First-principles data

Formula; Case; Method; Remark; Bader atomic charge of the W atom taking part in the reaction, at the transition state [e]; Bader atomic charge of the Ta atom taking part in the reaction, at the transition state [e]; Bader atomic charge of the Cl atom taking part in the reaction, at the transition state [e]
clean W(110) surface; "reaction TaCl5 → TaCl4* + Cl* at a full inhibitor layer of butanethiol (bound by BuSH → C4H9S* + ½ H2; 6.1 per nm²), less one molecule per cell,, simulation cell cross-section 1.48 nm²"; r2SCAN+rVV10; "the inhibitors move aside, over an unknown barrier; the reference layer relaxed to a lower form"; 0.24; 1.72; -0.63